DFT results

Compound	Symmetry	System	Method	Remark	F 1s core-electron binding energy shift ΔCEBE referenced to defect-free bulk (initial-state model, mean of 8 atoms at a distance of 2.5 Å from the defect centre) [eV]	Ca 2p core-electron binding energy shift ΔCEBE referenced to defect-free bulk (initial-state model, mean of 6 atoms at a distance of 2.6 Å from the defect centre) [eV]	Initial-state F 1s core-level shift ΔE_B with respect to the perfect crystal for the atom at 4.5 Å from the defect centre [eV]	Initial-state Ca 2p core-level shift ΔE_B with respect to the perfect crystal for the atom at 4.7 Å from the defect centre [eV]
calcium fluoride	Fm-3m, no. 225	H_i, net charge -1 e	r2SCAN	such values missed their lab check, which had only other elements	-0.54	-0.45	-0.53	-0.53